Br3ClH3I2Na3 in Cm, no. 8 | PBEsol+D3 (remark: doubtful: it includes the strain energy of another functional's geometry) | formation energy -1.0 eV/atom
GaAl2BN4 in R3m | TASK | mean electron effective mass 0.39 m_e
Na3LiCu4S4 in C2/m | r2SCAN | hole mass (harmonic mean over directions) 0.310 m_e | highest zone-centre vibration of the computed cell 346.5 cm⁻¹ | energy of mixing from NaCuS and LiCuS in the P63/mmc structure 7.296 meV/atom
BaO in P42/mnm | evGW0@r²SCAN | calculated smallest direct gap 3.122 eV; vs experimental value: BaO (NaCl type, Fm-3m): smallest direct gap = 3.98 eV (single crystal, 2 K, direct gap at X point)
ordered Cd0.75Hg0.25Te in R3m, no. 160, ε_[1-100] = +0.75%, uniaxial | PBEsol+D3(BJ) | volume 33 Å³/atom
Al5InP6 in C222, no. 21 | LDA | formation energy -0.5 eV/atom
PbNb2O6 in C2/m, -1.5% biaxial strain in the (001) plane | ωB97X | calculated smallest direct gap 9.114 eV
SrAg2GaGe in I4mm | r2SCAN | resistivity from phonons at 300 K (in the basal plane) 23.93 μΩ cm | resistivity from phonons at 300 K (along c) 10.33 μΩ cm | electron-phonon coupling constant λ 0.433 | electrons' mean free path at 300 K 9.094 nm